[RPBE//r2SCAN+rVV10] fluorinated rutile SnO2(110), with 9.3 F per nm², reaction Sn* + F* + CF3COOH(g) → Sn(CF3COO)* + HF(g) at a top Sn atom (originally bonded to 5 O and 1 F), 1.29 nm² cell (remark: not checked against measurements; sensitive to the slab's thickness): reaction energy of the ligand's uptake = 0.54 eV
[RPBE//rev-vdW-DF2] *POF3 → *PF3 + *O over Rh(100) (remark: the reactant is unbound in this method, so this means little): activation barrier from the adsorbed reactant = 0.14 eV
[HSE06 on r2SCAN geometries] Zn-substituted GaAlAs2 (P-4m2, 12.5% of the Ga sublattice, dopant concentration 1.4×10²¹ cm⁻³), ordered-alloy model without spin-orbit coupling, periodic arrangement of neutral dopant atoms, undoped bulk r2SCAN cell dimensions (remark: this method missed its lab check): optical effective mass along c (undoped host with as many holes in rigid bands) = 0.493 m_e, optical effective mass perpendicular to c (undoped host with as many holes in rigid bands) = 0.495 m_e
[ωB97M-V//ωB97X-D3(BJ)] the gas-phase reaction Hf(CH3)2Cp2 + SiCl(OSiH3)3 → Hf(CH3)2CpCl + Si(OSiH3)3(cyclo[CHCHCHCHCH]), second reactant: a molecular model of a chloride; surface modeled: silica (remark: not checked against measurements): transition-state enthalpy at 298 K (relative to the separated reactants, singlet path, step 2 of 2) = 137.7 kJ/mol
[harmonic transition-state theory on r2SCAN+rVV10//rev-vdW-DF2] the reaction H2O* → OH* + H* on Ir(111) precovered with 7.8 Cl per nm², 1.03 nm² cell (remark: the same calculation in rev-vdW-DF2 missed its lab check on clean surfaces' barriers; the layer rearranges into a higher form than its reference, and a lower one may exist; the search may have missed a lower arrangement of the layer): log10 of the forward rate constant in s⁻¹ (200 °C) = -3.0, log10 of the forward rate constant in s⁻¹ (300 °C) = -0.2, log10 of the forward rate constant in s⁻¹ (400 °C) = 1.8, log10 of the backward rate constant in s⁻¹ (300 °C, per site at unit coverages) = 10.0, log10 of the reaction probability per collision from the gas (300 °C, if the layer doesn't block it) = -8.3
[r2SCAN+rVV10] shorted metal-ferroelectric-metal structure of Pca2_1 Hf0.5Zr0.5O2(001) with Ti-terminated TiN(111) as top and bottom electrodes, 8 cation planes thick, ordered alloy, rock-salt TiN strained to fit the film, abrupt single-domain model, polarization counted from cubic fluorite, with Zr in place of all the outermost cations at its top interface, polarized away from the top interface (remark: not checked against measurements; the film became distorted at an interface): out-of-plane polarization in the film's middle as a share of the bulk's = 89 %
[DD-PBE0 on HSE06 geometries] monoclinic zirconium dioxide, H_i–Y_Zr complex, charge -1, spin 1/2, about C1 symmetry, nucleus: O with 4 Zr at 2.15 to 2.26 Å, 3.87 Å from the atom with the most spin (remark: this charge is never the stable one): isotropic ¹⁷O hyperfine coupling a = -0.77 MHz, axial ¹⁷O hyperfine coupling b (A∥ = a + 2b) = -2.87 MHz, quadrupole coupling eQVzz/h of ¹⁷O = -0.62 MHz, net spin on the atom (in its Voronoi cell) = 0.031 electrons
[DD-r2SCAN] monoclinic HfO2 in P21/c, interstitial Ni, net spin 1 μB at charge +1 and 0 μB at charge 0 (remark: a lower electronic state was found; the host also self-traps holes; such values missed their lab check): vertical emission energy if radiative (hole capture at charge 0) = 3.45 eV
[HSE06 on r2SCAN+rVV10 geometries] Mg dopant on the Hf site at the 180° (100) domain wall in orthorhombic Pca2_1 Hf0.5Zr0.5O2, tetragonal distortion reversed and polar layers not offset, cation ordering in planes alternating along c, charge -2, defect at fractional (0, 0, 0) of the non-polar parent cell, one defect per 51 Å² of wall, wall migrating with O moving across the cation plane (remark: not checked against measurements; the wall slides freely from some places; uncorrected for its images' field, which can attract the wall): highest overall climb for the wall to pass the defect (easier direction) = 0.400 eV, highest overall climb for the wall to pass the defect (harder direction) = 0.506 eV
[HSE06 on r2SCAN geometries] 4H-SiC (P63mc) with Cd on 6.25% of the Si sites (3.0×10²¹ cm⁻³), periodic array of neutral dopants, site beside 4 C (hexagonal), at the undoped r2SCAN lattice, site symmetry 3m, no spin-orbit coupling (remark: not checked against measurements; another form is close in energy, and other methods may prefer it; the valence band edge is ill-defined): computed mean energy of the lowest minority-spin impurity band in the gap (above the valence band edge) = 0.43 eV, computed bottom of the lowest minority-spin impurity band in the gap (above the valence band edge) = 0.01 eV, computed top of the lowest minority-spin impurity band in the gap (above the valence band edge) = 1.51 eV, filling of the lowest minority-spin impurity band in the gap = 85 %, share on Cd of the lowest minority-spin impurity band in the gap = 20 %, share on Cd's neighbors of the lowest minority-spin impurity band in the gap = 44 %
[DD-PBE0 on HSE06 geometries] GaN (gallium(III) nitride), V_N–Li_Ga complex, charge 0, spin 1/2, about Cs symmetry, nucleus: Ga with 3 N at 1.89 to 1.90 Å, 3.47 Å from the atom with the most spin (remark: this charge is never the stable one; the isotropic part lacks core polarization): isotropic ⁶⁹Ga hyperfine coupling a = 57.2 MHz, axial ⁶⁹Ga hyperfine coupling b (A∥ = a + 2b) = 27.8 MHz
[r2SCAN-D4/SMD//B3LYP-D4 with no outer waters] aqueous conversion of [CeF3(OH)(H2O)2]⁻ (roughly octahedral, doublet) to [CeF3(OH)(H2O)]⁻ (trigonal bipyramidal, doublet), balanced with H2O(l) (remark: not checked against measurements; Ce's f orbital was held fixed, which can move it by several kJ/mol): standard Gibbs energy change at 25 °C = -1.1 kJ/mol
[r2SCAN+rVV10 on rescaled rev-vdW-DF2 geometries] Ag in place of one Si atom 0.6 Å below the Si-terminated hexagonal MoSi2(10-11) surface (remark: the same calculation in rev-vdW-DF2 missed its lab check on pure metals): substitution energy (Ag taken from solid Ag, Si returned to solid Si) = 1.03 eV, segregation energy (from the like site 4.5 Å deep, negative if this site is favored) = -1.67 eV
[LAK on r2SCAN geometries] amorphous Ga-Zn oxide (Ga:Zn = 1:1), nearest metal to an H on metal at an O vacancy holding two H (charge 0) (remark: such values missed their lab check; a learned potential made the glass; some sites include a lasting rearrangement of the glass): size of the quadrupole coupling C_Q of ⁷¹Ga (highest of 9 sites where that is Ga) = 32.2 MHz, scatter (1σ) of the size of the quadrupole coupling C_Q of ⁷¹Ga (over 9 sites where that is Ga) = 7.2 MHz, size of the quadrupole coupling C_Q of ⁷¹Ga (mean over the 6 sites where it's bonded to 3 O and 1 H) = 20.2 MHz, size of the quadrupole coupling C_Q of ⁷¹Ga (mean over the 3 sites where it's bonded to 4 O and 1 H) = 19.3 MHz
[r2SCAN+rVV10] O/Ru(0001) at θ = 1/4 ML, hcp hollow sites, (2×2), band of the antisymmetric deformation of CH3 bonded to O (2 modes per cell) at the reacting site after the step MeOH → OMe* + H* (MeOH dissociates at a bond to H), cell covering 1.0 square nanometres (remark: not checked against measurements; the product may have lower forms): infrared intensity (per cell, field normal to the surface) = 0.0 km/mol
[ωB97M-V//ωB97X-D3(BJ)] gas-phase reaction BBr2F + HF → BBrF2 + HBr: reaction enthalpy at 298 K = -78.6 kJ/mol, Gibbs energy of reaction at 100 °C and 1 bar = -79.3 kJ/mol, Gibbs energy of reaction at 200 °C and 1 bar = -79.4 kJ/mol, Gibbs energy of reaction at 300 °C and 1 bar = -79.3 kJ/mol, Gibbs energy of reaction at 400 °C and 1 bar = -79.3 kJ/mol